Relaxed structures from a DFT study of interstitial O near the interface of amorphous Al2O3 on amorphous SiO2

They can include metastable forms and reference structures, such as a clean host or a free molecule. Learned potentials proposed many of the starting structures, and made any amorphous part.

A periodic cell (Al52O149Si35, charge -2), relaxed in r2SCAN:
236
Lattice="11 0 0 0 11 0 0 0 24.3453" pbc="T T T"
Al 2.436 8.818 0.045
Si 7.234 7.46 0.115
Al 5.389 0.958 0.175
Al 2.589 2.896 0.159
O 1.074 2.02 0.329
O 4.264 8.756 0.277
Si 8.941 5.214 0.413
O 3.142 6.108 0.374
O 4.173 2.167 0.534
O 2.447 10.473 0.582
Al 6.013 4.967 0.655
Al 0.934 0.299 0.78
Al 10.584 2.89 0.853
O 7.684 4.431 1.127
O 6.214 6.665 1.061
O 8.2 8.437 1.073
O 9.509 1.607 1.157
Al 9.932 7.819 1.187
O 9.601 6.112 1.642
O 2.037 8.089 1.625
O 5.248 0.164 1.771
O 2.689 3.626 1.798
Al 4.391 9.623 1.909
Al 2.568 6.434 1.984
O 5.471 4.166 2.104
Al 4.252 2.962 2.198
O 0 3.628 2.406
Al 8.528 1.341 2.52
O 10.648 8.585 2.532
O 0.719 10.935 2.53
Al 7.487 9.163 2.627
O 5.761 8.633 2.677
Al 1.413 9.265 2.845
O 7.567 10.885 2.767
Al 7.121 4.186 3.046
Al 10.384 5.218 2.985
O 1.323 5.62 2.961
O 7.112 2.317 3.114
Al 1.608 3.757 3.202
O 3.217 9.813 3.225
Al 5.956 0.895 3.309
O 3.766 6.645 3.364
Al 5.514 7.083 3.636
O 4.465 2.02 3.667
O 8.799 4.446 3.653
O 8.391 8.293 3.82
Al 0.351 0.945 3.93
O 9.627 1.407 3.905
O 1.681 2.079 3.953
O 6.394 5.561 4.081
Al 10.285 8.046 4.24
O 10.223 6.303 4.345
O 2.865 4.139 4.447
O 1.075 8.586 4.459
O 5.532 10.8 4.663
Al 3.005 5.838 4.828
Al 3.873 10.217 4.818
Al 3.178 2.361 5.006
Al 9.1 5.211 5.306
O 6.038 7.788 5.26
Al 9.345 2.366 5.362
O 10.812 3.293 5.423
O 0.246 10.946 5.421
Al 7.896 8.255 5.529
O 2.995 0.523 5.642
O 3.563 8.716 5.714
O 9.822 8.529 5.941
O 7.935 10.039 5.907
O 8.262 3.622 5.994
O 4.336 5.945 5.971
Al 6.248 5.997 6.035
Al 1.853 8.332 5.979
O 8.066 6.499 6.073
O 1.849 6.578 6.11
Al 6.447 10.896 6.23
Al 9.656 10.378 6.339
Al 1.552 0.161 6.584
O 6.451 1.528 6.649
O 9.411 1.197 6.664
O 3.404 2.997 6.704
O 10.191 5.409 6.75
O 5.933 4.397 6.887
Al 4.824 8.095 6.905
Al 7.006 3.056 7.097
Al 10.851 3.847 7.05
O 5.653 9.678 7.16
Al 4.221 4.6 7.295
O 1.576 9.515 7.331
O 6.032 6.936 7.646
O 1.157 1.443 7.708
O 1.391 4.205 7.723
Al 9.504 6.72 7.699
Al 1.626 5.929 7.789
O 9.963 10.428 8.127
Al 10.364 1.242 8.288
Al 2.4 2.812 8.258
O 9.951 3.039 8.366
O 3.31 5.867 8.356
O 8.521 8.057 8.432
O 0.242 6.906 8.45
O 3.886 8.736 8.488
O 8.432 5.619 8.713
O 7.195 3.226 8.923
Al 5.528 9.601 8.936
O 4.098 3.635 8.981
Al 2.336 9.346 8.97
Al 7.178 6.973 9.079
Al 8.735 9.642 9.138
O 7.176 10.465 9.177
Al 8.798 4.005 9.32
O 4.89 0.142 9.63
Al 5.688 3.661 9.8
O 1.792 2.704 9.943
O 6.027 8.17 9.912
O 2.285 10.82 9.943
O 10.688 0.981 10.143
Al 3.558 5.347 10.122
O 1.592 5.436 10.233
Al 0.529 6.864 10.203
O 5.476 5.325 10.319
O 1.767 8.178 10.272
Al 6.525 0.648 10.405
Al 1.43 1.2 10.773
O 9.657 4.116 10.848
O 9.307 9.842 10.763
O 8.135 1.23 10.888
O 7.592 6.706 10.975
Al 3.888 10.798 11.044
Si 9.475 0.379 11.144
O 5.744 2.401 11.067
O 10.176 7.242 11.134
O 3.865 6.837 11.167
Al 1.374 3.929 11.279
Al 5.741 7.012 11.265
Si 2.786 7.964 11.601
O 3.193 4.123 11.675
O 3.527 9.317 11.876
O 5.681 10.891 11.856
O 2.962 0.967 12.016
Si 8.84 7.046 11.982
O 0.792 2.312 12.178
O 7.452 3.939 12.17
Si 9.028 4.271 12.333
Si 6.296 2.926 12.55
O 9.999 0.587 12.671
O 0.779 4.882 12.662
O 1.843 7.355 12.754
O 9.075 5.749 12.948
O 5.876 7.636 12.913
O 8.429 8.225 13.027
Si 10.613 1.968 13.271
O 5.193 3.833 13.321
Si 3.587 4.006 13.259
Si 5.963 0.2 13.418
O 9.581 3.181 13.372
O 6.723 1.649 13.457
Si 3.117 1.083 13.642
Si 1.533 5.959 13.554
Si 6.997 8.37 13.792
O 2.992 2.663 13.983
O 2.975 5.297 14.031
O 4.526 0.46 14.121
O 6.753 9.979 14.074
O 2.002 0.194 14.397
O 10.994 1.698 14.82
O 0.622 6.406 14.796
O 7.096 7.758 15.299
Si 0.957 0.636 15.55
Si 10.985 6.522 16.245
O 0.176 10.382 16.164
O 9.812 5.434 16.512
O 10.344 7.989 16.506
O 1.768 1.331 16.743
Si 6.896 7.855 16.887
O 1.161 6.279 17.318
O 5.434 7.267 17.27
Si 10.69 9.347 17.303
O 7.102 9.434 17.36
O 7.834 6.76 17.631
O 8.207 1.197 17.658
O 1.716 3.726 17.674
Si 8.871 5.547 17.833
O 3.225 8.267 17.919
O 8.227 4.04 18.027
Si 1.867 2.184 18.087
O 9.457 9.963 18.129
Si 7.985 10.599 18.133
Si 1.879 5.213 18.275
O 3.444 5.642 18.281
Si 4.246 7.066 18.316
O 0.763 9.024 18.451
Si 8.058 2.537 18.642
O 3.315 1.941 18.777
Si 2.253 8.953 19.005
O 9.789 6.09 19.063
O 0.77 1.653 19.178
O 6.563 2.314 19.255
O 2.742 10.447 19.269
O 7.311 10.793 19.604
O 1.134 5.181 19.723
Si 3.377 0.771 19.902
O 9.097 2.437 19.903
O 4.739 7.21 19.866
Si 6.386 0.998 20.209
O 4.88 0.473 20.273
Si 10.72 5.718 20.345
O 2.365 8.048 20.342
Si 0.841 1.409 20.803
O 9.731 4.708 21.13
Si 3.705 7.508 21.103
O 2.424 1.214 21.153
O 10.973 0.172 21.338
Si 9.653 3.128 21.283
O 0.122 6.792 21.445
O 0.197 2.689 21.527
O 6.728 1.42 21.692
O 3.459 6.226 22.029
O 4.358 8.708 21.962
O 10.072 8.959 22.12
O 8.74 2.72 22.539
Si 0.177 7.877 22.633
Si 10.155 10.494 22.585
O 8.672 0.106 22.75
Si 7.791 1.452 22.9
O 1.682 8.409 22.906
O 2.645 4.008 23.218
Si 5.135 9.19 23.27
O 5.229 10.76 23.304
Si 3.589 5.304 23.372
O 6.554 8.405 23.363
O 5.139 4.846 23.545
O 8.203 6.319 23.787
O 10.875 10.529 24.011
O 10.694 7.393 24.081
O 10.068 4.244 24.229
O 6.962 1.641 24.258

A periodic cell (Al52O149Si35, charge +2), relaxed in r2SCAN:
236
Lattice="11 0 0 0 11 0 0 0 24.3453" pbc="T T T"
Al 2.386 8.382 0.017
Al 5.344 1.003 0.114
Al 2.476 2.892 0.112
O 2.86 6.33 0.177
Si 7.112 7.4 0.241
O 4.185 8.699 0.348
O 1.02 1.943 0.375
Si 8.894 5.145 0.448
O 4.041 2.136 0.504
Al 5.992 4.791 0.575
O 2.36 10.284 0.573
Al 0.86 0.202 0.742
Al 10.503 2.804 0.869
O 9.437 1.526 1.216
O 7.644 4.343 1.177
O 6.046 6.527 1.166
Al 9.84 7.745 1.213
O 8.083 8.294 1.24
Al 3.819 10.023 1.57
O 5.145 0.175 1.717
O 2.596 3.692 1.747
O 9.544 6.03 1.695
O 1.82 7.974 1.655
Al 2.354 6.301 1.907
O 5.413 4.08 2.063
Al 4.136 2.937 2.168
O 10.886 3.556 2.433
O 0.613 10.85 2.498
Al 8.491 1.266 2.599
O 10.501 8.507 2.592
Al 7.42 9.073 2.816
Al 1.258 9.17 2.845
O 7.508 10.818 2.811
Al 5.399 6.762 2.886
Al 7.095 4.09 3.005
O 1.181 5.547 3.009
O 5.823 8.428 2.986
O 7.06 2.257 3.111
Al 10.281 5.136 3.065
O 3.055 9.838 3.142
Al 5.903 0.844 3.247
Al 1.505 3.687 3.182
O 3.655 6.439 3.151
O 4.363 1.95 3.609
O 8.709 4.389 3.753
Al 0.283 0.837 3.909
O 6.293 5.575 3.914
O 9.593 1.399 4.003
O 1.538 2.04 3.998
O 8.396 8.334 4.079
Al 10.206 7.961 4.3
O 2.794 4.048 4.38
O 10.181 6.22 4.472
O 0.984 8.504 4.478
Al 3.848 10.237 4.649
O 5.53 10.759 4.625
Al 2.949 5.75 4.722
Al 3.118 2.322 4.978
O 0.243 10.841 5.424
Al 9.368 2.378 5.465
Al 9.133 5.1 5.462
O 2.995 0.506 5.56
O 10.66 3.583 5.578
O 3.535 8.76 5.596
Al 6.126 5.869 5.725
Al 7.773 8.134 5.733
O 4.302 5.735 5.816
O 7.914 6.323 5.938
Al 1.857 8.307 5.95
O 1.893 6.556 6.122
O 7.955 9.935 6.115
Al 6.484 10.944 6.15
O 8.308 3.604 6.176
O 6.047 7.665 6.196
O 9.914 8.384 6.159
O 6.557 1.591 6.439
Al 9.684 10.38 6.396
Al 1.603 0.128 6.54
O 9.529 1.165 6.72
O 3.383 2.971 6.679
O 5.957 4.456 6.905
Al 4.672 8.484 6.898
Al 6.984 3.06 7.143
O 10.015 5.553 7.096
Al 4.228 4.527 7.232
O 5.543 9.972 7.21
Al 10.744 3.966 7.296
O 1.671 9.506 7.329
Al 10.065 7.242 7.527
O 1.256 1.397 7.693
O 1.388 4.244 7.768
Al 1.817 5.94 7.853
O 10.092 10.368 8.17
Al 10.545 1.17 8.315
Al 2.415 2.806 8.262
O 3.507 5.872 8.332
O 10.014 2.884 8.518
O 0.572 7.119 8.457
O 3.955 8.764 8.526
O 7.495 5.472 8.647
O 8.799 7.997 8.575
O 7.135 2.982 8.952
O 4.127 3.6 8.955
Al 2.394 9.405 9.01
Al 5.632 9.691 8.959
O 8.672 5.131 9.212
Al 8.846 9.695 9.202
O 7.283 10.477 9.198
Al 7.571 7.101 9.416
O 5.019 0.222 9.649
O 6.143 8.06 9.692
Al 8.817 3.197 9.8
Al 5.682 3.638 9.799
O 1.824 2.729 9.957
O 2.449 10.876 9.966
O 10.903 0.891 10.186
Al 3.621 5.355 10.154
O 1.691 5.486 10.168
Al 0.689 6.945 10.265
Al 6.643 0.787 10.35
O 5.529 5.29 10.398
O 1.873 8.286 10.357
O 8.423 1.476 10.584
Al 1.611 1.233 10.86
O 9.274 9.948 10.852
O 9.993 3.925 10.992
O 5.864 2.438 11.104
O 7.716 6.763 11.114
O 3.952 6.894 11.142
O 10.257 7.277 11.113
Al 4.05 10.868 11.082
Si 9.636 0.463 11.154
Al 1.374 3.957 11.27
Al 5.785 7.007 11.27
O 3.257 4.167 11.653
Si 2.92 8.045 11.658
O 5.939 10.967 11.828
O 3.74 9.363 11.876
O 3.115 1.022 12.043
O 7.726 3.877 12.014
Si 9.01 7.086 12.105
O 0.908 2.304 12.265
Si 9.282 4.263 12.432
Si 6.46 3.026 12.546
O 0.868 4.984 12.619
O 9.952 0.721 12.699
O 1.96 7.423 12.779
O 6.001 7.784 12.82
O 9.229 5.754 12.989
O 8.58 8.249 13.121
O 5.368 4.007 13.225
Si 3.732 4.084 13.23
Si 6.168 0.284 13.409
O 6.907 1.753 13.439
Si 10.729 1.988 13.38
O 9.749 3.245 13.565
Si 1.631 6.014 13.574
Si 3.296 1.148 13.682
Si 7.097 8.445 13.8
O 3.218 2.735 13.982
O 3.084 5.357 13.998
O 4.722 0.519 14.081
O 6.949 10.062 14.064
O 2.2 0.254 14.439
O 0.669 6.423 14.777
O 0.106 1.608 14.882
O 7.064 7.772 15.262
Si 1.12 0.587 15.607
O 0.383 10.28 16.147
Si 10.969 6.519 16.214
O 9.784 5.43 16.431
O 10.314 7.982 16.456
O 1.859 1.319 16.812
Si 6.871 7.864 16.859
O 5.396 7.311 17.227
O 1.132 6.275 17.293
Si 10.707 9.324 17.262
O 7.097 9.433 17.32
O 8.132 1.21 17.588
O 7.795 6.741 17.569
O 1.707 3.736 17.681
Si 8.827 5.518 17.746
O 8.159 4.026 17.943
O 3.178 8.297 17.912
O 9.47 10.039 17.991
Si 1.876 2.211 18.137
Si 7.975 10.612 18.067
Si 1.872 5.231 18.256
O 3.432 5.676 18.259
Si 4.217 7.104 18.282
O 0.685 8.952 18.48
Si 7.988 2.535 18.579
O 3.298 1.994 18.883
O 9.745 6.029 18.989
Si 2.191 8.972 18.994
O 0.742 1.689 19.204
O 6.508 2.289 19.231
O 2.626 10.489 19.231
O 7.318 10.785 19.557
O 1.137 5.234 19.712
O 9.043 2.45 19.838
O 4.723 7.264 19.832
Si 3.33 0.751 19.924
Si 6.331 0.944 20.143
O 4.838 0.368 20.225
Si 10.689 5.727 20.268
O 2.334 8.097 20.351
Si 0.791 1.351 20.804
Si 3.672 7.505 21.048
O 9.771 4.69 21.096
O 2.37 1.159 21.196
Si 9.586 3.121 21.221
O 10.933 0.073 21.291
O 10.979 6.849 21.359
O 0.066 2.56 21.594
O 6.614 1.361 21.655
O 3.373 6.181 21.909
O 4.286 8.618 22.049
O 9.866 8.951 22.156
O 8.563 2.838 22.439
Si 10.065 10.498 22.548
Si 10.987 7.855 22.601
O 8.642 0.226 22.745
Si 7.696 1.527 22.824
O 1.484 8.372 22.914
O 2.47 4.055 23.227
Si 3.42 5.344 23.284
Si 5.053 9.142 23.334
O 5.133 10.714 23.36
O 6.463 8.35 23.497
O 4.945 4.88 23.599
O 8 6.209 23.9
O 10.475 7.312 24.041
O 10.787 10.495 23.98
O 6.863 1.763 24.185
O 9.998 4.166 24.245

A periodic cell (Al52O149Si35), relaxed in r2SCAN:
236
Lattice="11 0 0 0 11 0 0 0 24.3453" pbc="T T T"
Al 2.375 8.41 0.035
Al 5.354 0.989 0.131
Al 2.47 2.874 0.133
O 2.869 6.306 0.203
Si 7.109 7.372 0.255
O 1.011 1.929 0.383
O 4.18 8.69 0.364
O 4.035 2.108 0.503
Si 8.89 5.122 0.458
Al 5.987 4.761 0.579
O 2.374 10.288 0.594
Al 0.86 0.192 0.767
Al 10.493 2.782 0.894
O 9.429 1.501 1.232
O 7.638 4.321 1.176
O 6.037 6.497 1.166
Al 9.838 7.721 1.231
O 8.08 8.273 1.245
Al 3.829 10.003 1.608
O 5.146 0.169 1.735
O 9.536 6.008 1.702
O 1.819 7.975 1.664
O 2.593 3.645 1.769
Al 2.345 6.301 1.926
O 5.404 4.037 2.048
Al 4.133 2.897 2.182
O 10.88 3.525 2.454
O 0.61 10.831 2.517
Al 8.49 1.248 2.623
O 10.501 8.482 2.61
Al 7.414 9.051 2.828
O 7.507 10.795 2.827
Al 5.383 6.74 2.894
O 5.81 8.411 2.947
Al 1.248 9.15 2.875
Al 7.088 4.071 3.019
O 1.168 5.524 2.984
O 7.05 2.235 3.1
Al 10.259 5.105 3.084
Al 1.497 3.674 3.202
O 3.638 6.433 3.173
O 3.048 9.817 3.168
Al 5.901 0.826 3.283
O 4.364 1.934 3.635
O 8.696 4.359 3.757
Al 0.282 0.821 3.935
O 6.26 5.541 3.892
O 9.591 1.371 4.022
O 1.55 2.014 3.998
O 8.392 8.299 4.074
Al 10.203 7.916 4.322
O 2.777 4.042 4.407
O 10.195 6.183 4.478
O 0.984 8.476 4.497
O 5.515 10.692 4.612
Al 3.833 10.199 4.688
Al 2.94 5.745 4.766
Al 3.111 2.31 5.003
O 0.244 10.814 5.438
Al 9.375 2.334 5.503
Al 9.119 5.081 5.478
O 2.993 0.49 5.578
O 10.688 3.511 5.592
O 3.514 8.731 5.635
Al 6.124 5.824 5.711
Al 7.751 8.074 5.725
O 4.294 5.744 5.843
O 7.891 6.29 5.901
Al 1.831 8.282 5.99
O 1.873 6.534 6.15
O 7.959 9.871 6.107
Al 6.495 10.876 6.128
O 8.33 3.569 6.197
O 6.021 7.637 6.155
O 9.926 8.348 6.171
O 6.618 1.538 6.263
Al 9.68 10.317 6.433
Al 1.597 0.115 6.558
O 9.524 1.104 6.747
O 3.371 2.947 6.708
O 5.92 4.337 6.788
Al 4.669 8.432 6.931
Al 6.977 2.973 7.09
O 10.003 5.522 7.092
O 5.551 9.928 7.2
Al 10.734 3.953 7.298
Al 4.226 4.522 7.251
O 1.664 9.504 7.35
Al 10.031 7.188 7.54
O 1.24 1.377 7.708
O 1.384 4.237 7.774
Al 1.805 5.931 7.909
O 10.062 10.3 8.21
Al 10.524 1.126 8.34
Al 2.391 2.8 8.263
O 3.506 5.907 8.342
O 10.04 2.857 8.527
O 0.55 7.129 8.457
O 8.755 7.878 8.601
O 3.96 8.773 8.555
O 7.208 5.229 8.675
O 7.098 2.719 8.886
O 4.219 3.693 8.961
Al 2.408 9.437 9.022
Al 5.682 9.678 8.961
Al 8.798 9.596 9.236
O 7.304 10.507 9.156
O 8.481 4.997 9.448
Al 7.576 6.819 9.417
O 5.03 0.26 9.549
O 6.201 8.005 9.626
Al 5.873 3.869 9.683
Al 8.875 3.238 9.814
O 2.473 10.93 9.938
O 1.826 2.754 9.957
Al 6.652 0.987 10.146
O 1.669 5.522 10.145
O 10.92 0.859 10.202
Al 3.645 5.362 10.187
Al 0.67 6.987 10.258
O 1.828 8.351 10.371
O 8.468 1.522 10.579
O 5.48 5.355 10.556
Al 1.623 1.256 10.858
O 9.238 9.948 10.871
O 5.917 2.602 11.021
O 10.128 3.927 11.025
Al 4.105 10.947 11.023
Si 9.623 0.461 11.15
O 3.914 6.973 11.121
O 10.246 7.308 11.123
O 7.688 6.819 11.171
Al 5.767 7.074 11.249
Al 1.298 3.996 11.252
Si 2.909 8.123 11.649
O 5.939 0.109 11.72
O 3.207 4.2 11.655
O 3.736 9.446 11.832
O 3.144 1.076 12.01
O 7.807 3.922 12.028
Si 8.996 7.111 12.116
O 0.925 2.295 12.284
Si 9.36 4.296 12.44
Si 6.482 3.116 12.481
O 0.88 5.046 12.625
O 9.938 0.731 12.699
O 1.98 7.502 12.808
O 5.962 7.893 12.794
O 9.278 5.787 13
Si 3.743 4.125 13.201
O 5.379 4.059 13.206
O 8.579 8.26 13.16
Si 6.188 0.37 13.306
O 6.912 1.836 13.383
Si 10.734 1.984 13.376
Si 3.327 1.195 13.643
O 9.804 3.275 13.588
Si 1.662 6.07 13.565
Si 7.077 8.523 13.763
O 4.753 0.559 14.027
O 3.243 2.776 13.975
O 3.109 5.401 13.989
O 6.98 10.15 13.966
O 2.245 0.295 14.426
O 0.712 6.461 14.791
O 0.097 1.573 14.88
O 6.99 7.873 15.242
Si 1.156 0.595 15.589
O 0.467 10.266 16.148
Si 10.993 6.542 16.212
O 9.814 5.447 16.435
O 10.329 8.001 16.46
O 1.863 1.349 16.803
Si 6.861 7.907 16.841
O 1.144 6.301 17.307
O 5.404 7.338 17.262
Si 10.733 9.344 17.256
O 7.106 9.469 17.323
O 7.811 6.775 17.506
O 8.138 1.252 17.574
O 1.715 3.756 17.694
Si 8.837 5.557 17.736
O 8.165 4.065 17.946
O 3.182 8.324 17.936
O 9.492 10.092 17.945
Si 7.992 10.652 18.047
Si 1.879 2.226 18.136
Si 1.869 5.252 18.273
O 3.43 5.698 18.285
Si 4.218 7.128 18.305
O 0.68 8.968 18.5
Si 7.994 2.568 18.577
O 3.307 2.002 18.87
O 9.737 6.082 18.987
Si 2.186 8.983 19.018
O 0.754 1.696 19.205
O 6.514 2.318 19.229
O 2.618 10.499 19.268
O 7.342 10.819 19.541
O 1.113 5.246 19.717
O 9.052 2.463 19.828
Si 3.339 0.771 19.926
O 4.717 7.273 19.86
Si 6.346 0.968 20.136
O 4.851 0.386 20.199
Si 10.665 5.749 20.274
O 2.326 8.096 20.366
Si 0.801 1.378 20.815
O 9.734 4.71 21.081
Si 3.657 7.504 21.073
O 2.39 1.207 21.197
Si 9.583 3.139 21.218
O 10.972 0.09 21.313
O 10.974 6.853 21.376
O 0.073 2.599 21.577
O 6.622 1.347 21.652
O 3.366 6.174 21.928
O 4.277 8.618 22.068
O 9.88 8.964 22.157
O 8.562 2.845 22.433
Si 10.984 7.862 22.62
Si 10.088 10.504 22.559
O 8.668 0.242 22.745
Si 7.704 1.529 22.819
O 1.492 8.358 22.926
O 2.473 4.04 23.246
Si 3.419 5.332 23.306
Si 5.054 9.126 23.356
O 5.155 10.696 23.375
O 6.455 8.318 23.507
O 4.95 4.866 23.592
O 8.002 6.189 23.905
O 10.808 10.486 23.99
O 10.475 7.312 24.056
O 6.861 1.761 24.176
O 9.998 4.144 24.262

A periodic cell (Al52O149Si35, charge -1, net moment 1 μB), relaxed in r2SCAN:
236
Lattice="11 0 0 0 11 0 0 0 24.3453" pbc="T T T"
Al 2.15 8.896 0.029
Al 5.414 1.039 0.129
Al 2.479 2.839 0.123
O 0.937 2.004 0.281
Si 7.05 7.424 0.305
O 3.981 8.905 0.294
O 3.041 6.086 0.377
O 4.1 2.158 0.476
Si 8.806 5.171 0.483
Al 5.92 4.821 0.649
O 2.219 10.585 0.687
Al 0.522 0.375 0.923
Al 10.504 2.877 0.897
O 7.574 4.364 1.206
O 6 6.543 1.226
Al 9.84 7.73 1.215
O 8.093 8.323 1.221
O 9.676 1.392 1.297
O 1.825 8.113 1.589
Al 3.736 10.193 1.605
O 5.149 0.238 1.735
O 9.478 6.039 1.718
O 2.542 3.471 1.806
Al 2.367 6.443 1.935
O 5.344 4.085 2.11
Al 4.129 2.881 2.197
O 10.843 3.544 2.484
Al 8.542 1.263 2.63
O 10.536 8.471 2.585
O 0.529 10.891 2.653
Al 7.452 9.085 2.814
O 7.533 10.829 2.802
O 1.149 5.558 2.852
O 5.846 8.475 2.907
Al 1.23 9.225 2.89
O 7.077 2.272 3.001
Al 5.388 6.815 3.002
Al 7.038 4.129 3.074
Al 10.228 5.128 3.085
Al 1.495 3.74 3.212
O 3.018 9.923 3.172
Al 5.938 0.872 3.286
O 3.617 6.566 3.254
O 4.381 1.968 3.68
O 8.655 4.388 3.787
O 6.235 5.579 3.968
O 8.46 8.306 4.019
Al 0.249 0.91 4.07
O 9.538 1.376 4.087
O 1.528 2.1 4.089
Al 10.247 7.894 4.317
O 2.789 4.134 4.418
O 10.243 6.156 4.503
O 0.992 8.501 4.486
O 5.516 10.729 4.592
Al 3.823 10.278 4.692
Al 3.027 5.815 4.833
Al 3.102 2.39 5.045
Al 9.136 5.032 5.512
O 0.265 10.829 5.507
O 3.005 0.553 5.62
Al 9.136 2.244 5.606
O 10.536 3.447 5.598
O 3.495 8.789 5.593
Al 7.818 8.082 5.657
O 6.058 7.797 5.845
O 7.059 1.491 5.883
Al 6.181 5.91 5.892
O 7.964 6.324 5.894
O 4.333 5.891 5.966
Al 1.828 8.315 5.991
Al 6.588 10.842 6.042
O 1.867 6.56 6.119
O 8.03 9.846 6.072
O 9.965 8.319 6.179
O 8.302 3.611 6.372
Al 9.725 10.268 6.505
Al 1.621 0.141 6.61
O 5.856 4.178 6.635
O 3.369 3.017 6.748
O 9.546 1.055 6.843
Al 4.73 8.444 6.802
Al 6.883 2.83 6.998
O 5.581 9.974 7.141
O 9.995 5.485 7.153
Al 10.674 3.887 7.291
Al 4.278 4.626 7.349
O 1.672 9.511 7.361
Al 9.963 7.161 7.568
O 1.229 1.385 7.759
O 1.319 4.219 7.76
Al 1.729 5.917 7.839
O 6.219 6.143 7.859
Al 2.363 2.834 8.27
O 10.027 10.201 8.281
Al 10.497 1.095 8.401
O 3.38 5.918 8.371
O 0.522 7.116 8.447
O 3.993 8.733 8.438
O 6.597 2.329 8.649
O 10.034 2.86 8.586
O 8.644 7.72 8.621
Al 5.664 9.628 8.92
O 4.244 3.783 9.022
Al 2.458 9.389 9.001
O 7.277 10.463 9.105
Al 7.326 6.462 9.287
Al 8.715 9.46 9.273
O 7.745 4.562 9.367
O 4.962 0.162 9.53
Al 6.003 3.812 9.654
O 6.182 8.028 9.683
Al 8.939 3.346 9.875
Al 6.582 0.995 9.971
O 1.847 2.736 9.979
O 2.441 10.865 9.956
Al 3.701 5.333 10.14
O 10.891 0.842 10.221
O 1.64 5.485 10.214
Al 0.688 6.965 10.235
O 1.895 8.285 10.34
O 8.433 1.595 10.449
O 5.586 5.418 10.407
Al 1.612 1.217 10.848
O 9.125 9.989 10.885
O 6.014 2.637 11.031
Al 4.102 10.89 11.034
Si 9.528 0.504 11.104
O 10.104 4.015 11.069
O 7.734 6.726 11.069
O 10.277 7.361 11.088
O 3.949 6.905 11.156
Al 5.806 7.08 11.231
Al 1.371 3.991 11.278
Si 2.937 8.061 11.643
O 5.91 0.121 11.688
O 3.268 4.189 11.659
O 3.743 9.393 11.854
O 3.14 1.043 12.001
Si 8.998 7.116 12.03
O 7.845 3.962 12.229
O 0.916 2.249 12.281
Si 6.527 3.104 12.515
Si 9.399 4.35 12.528
O 9.793 0.837 12.653
O 0.932 4.961 12.702
O 1.988 7.459 12.799
O 5.981 7.829 12.803
O 9.355 5.866 13.008
O 8.564 8.268 13.076
O 5.403 4.031 13.236
Si 3.777 4.109 13.209
Si 6.182 0.35 13.269
O 6.924 1.798 13.396
Si 10.709 1.98 13.361
Si 3.333 1.179 13.626
Si 1.708 6.037 13.58
O 9.904 3.335 13.66
Si 7.092 8.501 13.737
O 6.956 10.121 13.941
O 4.755 0.544 14.017
O 3.242 2.758 13.967
O 3.162 5.389 14.01
O 2.261 0.274 14.421
O 0.046 1.454 14.841
O 0.778 6.451 14.818
O 7.034 7.859 15.233
Si 1.152 0.546 15.561
O 0.525 10.194 16.145
Si 0.047 6.503 16.225
O 9.871 5.4 16.437
O 10.363 7.95 16.494
O 1.82 1.334 16.779
Si 6.904 7.875 16.83
O 1.19 6.257 17.331
O 5.455 7.309 17.294
Si 10.781 9.301 17.263
O 7.156 9.434 17.325
O 7.857 6.738 17.486
O 8.179 1.221 17.561
O 1.743 3.708 17.736
Si 8.885 5.525 17.726
O 8.21 4.035 17.94
O 9.545 10.07 17.941
O 3.222 8.269 17.956
Si 8.042 10.622 18.037
Si 1.897 2.165 18.134
Si 1.917 5.209 18.293
O 3.481 5.646 18.297
Si 4.265 7.082 18.334
O 0.72 8.937 18.517
Si 8.049 2.537 18.564
O 3.345 1.921 18.823
O 9.78 6.056 18.98
Si 2.225 8.925 19.039
O 0.806 1.605 19.225
O 6.576 2.293 19.234
O 2.679 10.431 19.309
O 7.405 10.791 19.536
O 1.157 5.215 19.736
O 9.122 2.426 19.802
Si 3.398 0.725 19.917
O 4.742 7.219 19.896
Si 6.41 0.938 20.134
O 4.916 0.363 20.183
Si 10.703 5.718 20.27
O 2.345 8.021 20.374
Si 0.879 1.345 20.846
O 9.762 4.679 21.064
Si 3.689 7.492 21.116
O 2.474 1.19 21.195
Si 9.647 3.105 21.192
O 0.08 0.072 21.431
O 0.002 6.821 21.376
O 0.148 2.597 21.543
O 6.696 1.304 21.652
O 3.411 6.217 22.043
O 4.295 8.703 22.003
O 9.896 8.936 22.143
O 8.643 2.789 22.409
Si 10.994 7.827 22.615
Si 10.142 10.448 22.615
O 8.739 0.21 22.784
Si 7.774 1.494 22.817
O 1.484 8.399 22.899
O 2.546 3.995 23.222
Si 4.975 9.216 23.346
O 5.151 10.783 23.341
Si 3.494 5.288 23.376
O 5.049 4.821 23.548
O 6.34 8.373 23.596
O 7.949 6.256 23.929
O 10.494 7.279 24.05
O 10.813 10.343 24.081
O 6.976 1.716 24.196
O 9.892 4.174 24.272
